According to DFT-HSE06, the (11-20) surface of Cr2NbMoN4 (space group P3m1) (4.2 Å film) has a calculated Eg of 0.00 eV.

At the DFT-r2SCAN level, Pb_Mg in AgMgBa (space group Pnma, No. 62) (substitution level 1/8) shows a ΔE_sub of -0.95 eV.

According to DFT-r2SCAN, the (110) surface of MnCo2Ga3 (space group P4/mmm) (3.9 Å film) (remark: doubtful) has a surface energy of 1.34 J/m^2.

According to MACE-MPA-0 (machine-learned potential), AgAu3In4Sn4 (space group P-43m) has a V/N of 25.5 Å3/atom.

According to r2SCAN+SOC, the (010) surface of In2GaP2Sb (space group Cm) (6.3 Å film) (remark: doubtful: it includes the strain energy of another functional's geometry) has a surface energy of 0.62 J/m^2.

At the WC level, N_O in La₂CaO₄ (space group Fd3̄m, No. 227) (substitution level 1/32) shows a net spin magnetisation per cell of 1 Bohr magnetons and a largest single-site spin moment (m_max) of 0.805 Bohr magnetons.

According to r2SCAN+SOC, neutral V_Se (site 3 of 4) in Bi₄InSe₇ (space group P3̄m1, No. 164) (36-atom supercell, elemental reference states) (remark: doubtful: it includes the strain energy of another functional's geometry) has a defect formation enthalpy ΔHf of 1.40 eV.

At the r2SCAN+D3(BJ)-ATM level, B substituting for Al in AlSb (space group F-43m) (1 in 27) shows a ΔE_sub of 2.15 eV.